free-standing ZrO2 slab (parent phase: non-polar orthorhombic Pbcn, orientation: (010), cation layers: 2), indexed on a 5.0 × 5.6 × 5.2 Å cell, bare; r²SCAN+rVV10 (remark: not checked against measurements; the Pbcn crystal isn't quite a minimum; the film left that phase as it relaxed, and what it became depends on the search); surface excess stress per side of the slab, parallel to the 5.03 Å cell axis (negative if compressive) 0.85 N/m; half the slab's total excess 2D stress perpendicular to the 5.03 Å lattice vector (tensile positive) 1.82 N/m; excess shear stress abs(σ_12) per slab surface (axis 1 along the 5.03 Å lattice vector) 5.30 N/m